Relaxed structures from a DFT study of these cases:
- the reaction Ti(dmae)2* + Hdmae(g) → Ti(dmae)3* + H* (on O) (dmae = 2-dimethylaminoethoxide) at a top Ti atom (originally bonded to 5 O) on bare anatase TiO2(101)
- a top Ti atom (originally bonded to 5 O) carrying 2 dmae (the surface has 2 H on its O atoms; dmae = 2-dimethylaminoethoxide) on bare anatase TiO2(101)
- a top Ti atom (originally bonded to 5 O) carrying 3 dmae (the surface has 3 H on its O atoms; dmae = 2-dimethylaminoethoxide) on bare anatase TiO2(101)

They can include metastable forms and reference structures, such as a clean host or a free molecule. Learned potentials proposed many of the starting structures, and made any amorphous part.

A slab (C12H33N3O131Ti64), relaxed in r2SCAN+rVV10 with the first 48 atoms held:
243
Lattice="12.7285 0 0 -3.7716 12.1569 0 0 0 32.5" pbc="T T F"
O 11.499 0.903 6
O 6.255 2.423 6
O 1.01 3.942 6
O 8.494 5.462 6
O 3.249 6.982 6
O -1.995 8.501 6
O 5.488 10.021 6
O 0.244 11.54 6
O 8.688 0.63 6.66
O 3.443 2.15 6.66
O 10.927 3.67 6.66
O 5.682 5.189 6.66
O 0.438 6.709 6.66
O 7.922 8.229 6.66
O 2.677 9.748 6.66
O -2.568 11.268 6.66
Ti 2.732 0.33 6.878
Ti 10.216 1.849 6.878
Ti 4.971 3.369 6.878
Ti -0.273 4.889 6.878
Ti 7.211 6.408 6.878
Ti 1.966 7.928 6.878
Ti 9.45 9.448 6.878
Ti 4.205 10.967 6.878
Ti 12.449 0.203 7.408
O 1.151 1.494 7.402
Ti 7.205 1.722 7.408
O 8.635 3.014 7.402
Ti 1.96 3.242 7.408
O 3.39 4.533 7.402
Ti 9.444 4.762 7.408
O -1.854 6.053 7.402
Ti 4.199 6.281 7.408
O 5.63 7.573 7.402
Ti -1.045 7.801 7.408
O 0.385 9.092 7.402
Ti 6.439 9.32 7.408
O 7.869 10.612 7.402
Ti 1.194 10.84 7.408
O 2.624 12.132 7.402
O 10.98 1.286 8.378
O 5.735 2.806 8.378
O 0.491 4.326 8.378
O 7.974 5.845 8.378
O 2.73 7.365 8.378
O -2.515 8.884 8.378
O 4.969 10.404 8.378
O -0.276 11.924 8.378
O 7.545 1.47 9.45
O 9.784 4.514 9.442
O 2.305 2.99 9.463
O 4.541 6.026 9.461
O -0.696 7.553 9.461
O 6.779 9.073 9.455
O 1.538 10.581 9.468
O -3.704 12.107 9.453
Ti 11.394 0.988 10.313
Ti 6.133 2.505 10.306
Ti 0.919 4.014 10.307
Ti 8.37 5.555 10.315
Ti 3.131 7.062 10.307
Ti -2.098 8.582 10.318
Ti 5.363 10.111 10.316
Ti 0.137 11.618 10.301
O 4.698 1.221 10.39
O -0.547 2.748 10.374
O 6.929 4.268 10.379
O 1.696 5.786 10.385
O 9.172 7.312 10.381
O 3.925 8.824 10.38
O -1.308 10.341 10.385
O 6.17 11.864 10.377
O 2.375 0.591 10.934
O 9.859 2.115 10.93
O 4.612 3.631 10.944
O -0.634 5.16 10.921
O 6.85 6.674 10.935
O 9.092 9.714 10.936
O 3.842 11.228 10.931
Ti 8.444 0.82 10.998
Ti 10.677 3.867 10.972
Ti 5.432 5.369 11.017
Ti 0.182 6.886 11.021
O 1.61 8.189 10.956
Ti 7.667 8.426 10.992
Ti 2.433 9.921 11.039
Ti -2.818 11.455 11.011
Ti 3.194 2.324 11.056
O 12.237 0.357 11.841
O 6.985 1.886 11.836
O 9.219 4.921 11.831
O 6.197 9.477 11.85
O 1.736 3.412 11.852
O 3.984 6.455 11.85
O -1.257 7.955 11.852
O 0.976 10.996 11.854
O 8.736 0.556 12.947
O 11.005 3.653 12.93
O 3.5 2.101 12.983
O 5.743 5.148 12.987
O 0.515 6.651 12.996
O 7.971 8.194 12.952
O 2.759 9.706 13.018
O -2.492 11.222 12.976
Ti 12.571 0.118 13.79
Ti 7.288 1.639 13.757
Ti 2.096 3.16 13.792
Ti 9.537 4.693 13.781
Ti 4.287 6.205 13.761
Ti -0.917 7.719 13.802
Ti 6.506 9.261 13.794
Ti 1.289 10.763 13.753
O 5.875 0.346 13.893
O 0.646 1.875 13.87
O 8.107 3.398 13.867
O 2.865 4.932 13.867
O 10.355 6.44 13.858
O 5.086 7.961 13.909
O -0.136 9.471 13.873
O 7.345 10.986 13.863
O 11.039 1.25 14.342
O 5.802 2.759 14.432
Ti -0.876 3 14.436
O 8.038 5.796 14.426
O -2.45 8.836 14.427
O 0.563 4.283 14.489
Ti 6.622 4.484 14.546
O 2.791 7.321 14.478
Ti 8.847 7.558 14.451
O 5.034 10.347 14.522
O -0.217 11.871 14.46
Ti 5.859 12.122 14.506
Ti 4.385 1.447 14.633
Ti 1.36 6.023 14.58
Ti 3.604 9.04 14.636
Ti -1.644 10.584 14.553
O 8.178 1.022 15.296
O 10.405 4.039 15.306
O 7.378 8.582 15.332
O 2.937 2.586 15.351
O 5.13 5.565 15.352
O -0.065 7.089 15.366
O 2.093 10.101 15.364
O -3.107 11.615 15.35
O -0.602 2.674 16.371
O 9.162 7.327 16.395
O 6.24 11.98 16.434
O 4.694 1.267 16.478
O 6.918 4.3 16.514
O -1.3 10.306 16.499
O 1.79 5.842 16.566
O 3.827 8.808 16.633
Ti 8.378 0.778 17.237
Ti 5.537 5.269 17.194
Ti 2.376 9.95 17.229
O 1.771 1.009 17.309
Ti 3.239 2.277 17.315
Ti 10.714 3.871 17.309
O -1.25 5.599 17.267
Ti 7.674 8.474 17.284
O 3.221 11.661 17.303
O 9.262 2.58 17.372
Ti 0.208 6.85 17.37
O 8.525 10.109 17.435
Ti -2.739 11.407 17.352
O 4.038 4.175 17.528
O 6 7.097 17.451
O 0.99 8.598 17.458
O 6.918 1.949 17.871
Ti 0.178 2.145 17.854
Ti 9.894 6.754 17.898
O 6.17 9.599 17.857
O 1.674 3.368 18.026
Ti 6.895 11.379 18.046
O 9.271 4.949 18.139
Ti -0.536 9.746 18.114
O 12.25 0.356 18.165
Ti 2.354 5.113 18.178
O -1.316 7.934 18.169
O 0.964 10.995 18.162
Ti 5.491 0.632 18.269
Ti 7.882 3.524 18.267
Ti 4.804 8.327 18.296
O 9.267 0.139 18.747
O 11.652 3.147 18.748
O 8.515 7.638 18.746
O 3.977 1.558 18.79
O -1.862 10.788 18.84
O 6.491 4.855 18.939
O 0.916 6.049 18.866
O 3.698 6.495 18.969
O 3.217 9.368 18.961
H 6.886 5.638 19.348
O 5.549 8.338 19.943
O 6.215 0.581 19.968
O 8.278 3.028 20.007
H 1.488 7.882 20.03
H 9.184 2.712 20.117
H 6.919 1.208 20.194
H 8.653 9.489 20.231
H 4.748 3.929 20.325
C 2.689 9.642 20.252
H 2.516 10.716 20.339
H 11.767 0.887 20.446
C 3.804 6.442 20.408
N 0.11 9.406 20.381
H -3.382 11.094 20.399
N 7.258 11.065 20.448
H 1.484 2.577 20.543
N 2.662 4.304 20.468
H -0.705 7.468 20.539
H 3.758 2.51 20.602
H 0.573 4.102 20.614
C 1.457 8.812 20.596
H 4.788 6.042 20.669
H -1.871 8.792 20.746
H 0.637 11.439 20.703
H 3.751 7.446 20.819
C 8.554 10.44 20.751
H 5.219 10.798 20.807
H 10.059 0.72 20.879
C 1.476 3.591 20.948
C 3.876 3.556 20.857
H 1.745 6.1 20.947
C 11.048 0.281 20.991
C -0.858 8.458 20.967
H 3.465 9.386 20.979
C 2.719 5.632 21.066
C 6.11 8.853 21.096
C -0.012 10.676 21.121
H -1.041 11.023 21.052
H 7.109 8.421 21.235
C 6.16 10.373 21.166
H 1.522 8.56 21.667
H 8.666 10.287 21.836
H 4.037 3.658 21.94
H 1.482 3.522 22.045
H 5.505 8.526 21.958
H 11.319 0.259 22.055
H 2.944 5.57 22.145
H -0.72 8.407 22.056
H 0.251 10.517 22.176
H 6.257 10.624 22.235

A slab (C12H33N3O131Ti64), relaxed in r2SCAN+rVV10 with the first 48 atoms held:
243
Lattice="12.7285 0 0 -3.7716 12.1569 0 0 0 32.5" pbc="T T F"
O 11.499 0.903 6
O 6.255 2.423 6
O 1.01 3.942 6
O 8.494 5.462 6
O 3.249 6.982 6
O -1.995 8.501 6
O 5.488 10.021 6
O 0.244 11.54 6
O 8.688 0.63 6.66
O 3.443 2.15 6.66
O 10.927 3.67 6.66
O 5.682 5.189 6.66
O 0.438 6.709 6.66
O 7.922 8.229 6.66
O 2.677 9.748 6.66
O -2.568 11.268 6.66
Ti 2.732 0.33 6.878
Ti 10.216 1.849 6.878
Ti 4.971 3.369 6.878
Ti -0.273 4.889 6.878
Ti 7.211 6.408 6.878
Ti 1.966 7.928 6.878
Ti 9.45 9.448 6.878
Ti 4.205 10.967 6.878
Ti 12.449 0.203 7.408
O 1.151 1.494 7.402
Ti 7.205 1.722 7.408
O 8.635 3.014 7.402
Ti 1.96 3.242 7.408
O 3.39 4.533 7.402
Ti 9.444 4.762 7.408
O -1.854 6.053 7.402
Ti 4.199 6.281 7.408
O 5.63 7.573 7.402
Ti -1.045 7.801 7.408
O 0.385 9.092 7.402
Ti 6.439 9.32 7.408
O 7.869 10.612 7.402
Ti 1.194 10.84 7.408
O 2.624 12.132 7.402
O 10.98 1.286 8.378
O 5.735 2.806 8.378
O 0.491 4.326 8.378
O 7.974 5.845 8.378
O 2.73 7.365 8.378
O -2.515 8.884 8.378
O 4.969 10.404 8.378
O -0.276 11.924 8.378
O 7.545 1.471 9.446
O 9.781 4.514 9.436
O 4.538 6.031 9.449
O 2.307 2.987 9.462
O -0.7 7.553 9.461
O 6.786 9.073 9.469
O 1.537 10.583 9.47
O -3.7 12.105 9.456
Ti 11.395 0.977 10.314
Ti 6.139 2.51 10.307
Ti 0.904 4.022 10.3
Ti 8.367 5.563 10.31
Ti 3.121 7.076 10.321
Ti -2.102 8.584 10.314
Ti 5.394 10.087 10.31
Ti 0.141 11.613 10.303
O 4.696 1.224 10.384
O -0.544 2.744 10.371
O 6.929 4.27 10.378
O 1.69 5.783 10.382
O 9.175 7.312 10.39
O 3.927 8.827 10.382
O -1.306 10.342 10.388
O 6.175 11.857 10.378
O 2.376 0.592 10.943
O 9.858 2.11 10.919
O 4.611 3.632 10.939
O -0.634 5.155 10.917
O 6.851 6.676 10.934
O 9.097 9.715 10.948
O 3.842 11.23 10.929
Ti 8.441 0.805 10.989
Ti 3.199 2.322 11.032
Ti 10.671 3.854 10.963
Ti 5.415 5.384 10.982
Ti 0.184 6.885 11.023
O 1.61 8.191 10.951
Ti 2.448 9.932 11.045
Ti -2.815 11.456 11.021
Ti 7.682 8.419 11.062
O 12.236 0.353 11.844
O 6.985 1.873 11.832
O 1.739 3.404 11.846
O 9.228 4.931 11.824
O 3.973 6.456 11.843
O -1.26 7.961 11.854
O 6.197 9.474 11.861
O 0.981 11.008 11.86
O 8.747 0.557 12.944
O 10.995 3.637 12.914
O 5.732 5.168 12.943
O 3.505 2.1 12.999
O 0.511 6.655 12.982
O 7.983 8.195 12.993
O 2.755 9.701 13.018
O -2.485 11.223 12.994
Ti 2.063 3.165 13.75
Ti 12.566 0.107 13.8
Ti 7.31 1.647 13.755
O 8.11 3.399 13.84
Ti 9.538 4.716 13.759
Ti 4.27 6.217 13.803
Ti -0.933 7.731 13.787
Ti 6.561 9.22 13.797
Ti 1.297 10.755 13.757
O 5.869 0.357 13.9
O 0.639 1.87 13.851
O 2.86 4.915 13.863
O 10.367 6.442 13.89
O 5.098 7.959 13.916
O -0.135 9.487 13.882
O 7.347 10.979 13.863
O 11.037 1.24 14.366
O 5.799 2.765 14.396
Ti -0.893 2.985 14.423
O 0.55 4.278 14.439
Ti 6.591 4.515 14.429
O 8.038 5.801 14.4
O 2.794 7.314 14.484
O -2.439 8.839 14.468
O 5.033 10.347 14.518
O -0.204 11.88 14.504
Ti 5.849 12.093 14.499
Ti 4.399 1.449 14.6
Ti 1.354 6.013 14.566
Ti 8.88 7.534 14.643
Ti 3.637 9.053 14.646
Ti -1.642 10.591 14.579
O 8.172 0.997 15.296
O 10.416 4.043 15.284
O 5.129 5.549 15.338
O -0.056 7.1 15.341
O 2.888 2.549 15.364
O 7.38 8.601 15.37
O 2.13 10.13 15.365
O -3.114 11.633 15.366
O -0.56 2.708 16.367
O 6.915 4.311 16.369
O 6.254 11.931 16.446
O 4.722 1.362 16.527
O 1.741 5.774 16.528
O 9.141 7.302 16.493
O -1.323 10.342 16.522
O 3.846 8.807 16.629
Ti 8.506 0.83 17.241
Ti 3.204 2.314 17.209
Ti 2.374 9.909 17.225
O 9.321 2.536 17.284
Ti 10.718 3.887 17.261
Ti 5.48 5.292 17.322
O -1.252 5.616 17.298
Ti 0.15 6.899 17.32
Ti 7.755 8.391 17.31
O 3.241 11.671 17.347
O 1.769 1.037 17.352
O 0.966 8.65 17.374
Ti -2.765 11.409 17.369
O 3.979 4.093 17.474
O 6.058 7.11 17.465
O 8.535 10.111 17.498
Ti 7.749 3.697 17.823
Ti 0.154 2.165 17.879
O 6.181 9.588 17.917
O 7.025 1.94 17.962
O 9.214 4.88 18.013
O 1.667 3.368 18.128
Ti -0.536 9.778 18.132
O 0.973 11.015 18.126
Ti 6.917 11.355 18.069
O 12.228 0.377 18.155
Ti 5.652 0.58 18.185
Ti 2.298 5.125 18.164
O -1.296 8.002 18.15
Ti 9.972 6.679 18.343
Ti 4.868 8.357 18.324
O 11.644 3.191 18.75
O 6.471 4.622 18.733
O 9.312 0.168 18.766
O 1.001 6.242 18.811
O 3.982 6.236 18.808
O 8.51 7.655 18.828
O 3.934 1.439 18.877
O -1.849 10.866 18.87
O 3.161 9.231 18.954
H 3.316 0.784 19.229
O 6.235 0.475 19.952
H 7.187 0.614 20.04
H 4.771 4.735 20.009
H 10.937 5.181 20.012
O 10.529 6.057 19.984
O 5.467 8.376 20.037
C 4.361 5.736 20.125
H 1.301 7.848 20.1
H 8.204 9.169 20.184
C 2.691 9.477 20.278
N 0.094 9.521 20.396
H 2.642 10.557 20.432
H 3.735 3.111 20.526
H 5.153 6.365 20.517
N 7.176 10.96 20.543
H -3.5 11.44 20.46
H 2.071 2.559 20.608
N 2.259 4.641 20.584
H -0.95 7.689 20.613
C 1.373 8.799 20.63
H 11.908 0.669 20.68
H 0.846 11.487 20.697
H 0.253 4.062 20.756
H -1.939 9.142 20.79
C 7.496 9.56 20.91
H 5.106 10.907 20.945
C 2.765 3.318 20.968
C 3.178 5.695 21.045
H 0.537 5.79 20.972
H 2.646 6.644 21.031
C -0.967 8.698 21.011
H 3.447 9.068 20.954
H -0.891 11.259 21.01
C 8.323 11.788 20.956
H 9.637 0.334 21.115
C 6.336 8.586 21.104
C 0.098 10.814 21.102
C 0.93 4.801 21.187
C 5.999 11.426 21.289
H 6.818 7.63 21.359
H 1.415 8.584 21.711
H 7.998 9.564 21.893
H 5.743 8.891 21.978
H 8.46 11.725 22.046
H 2.837 3.241 22.062
H 3.511 5.503 22.078
H -0.826 8.665 22.1
H 0.312 10.648 22.168
H 0.986 4.65 22.274
H 6.137 11.251 22.366
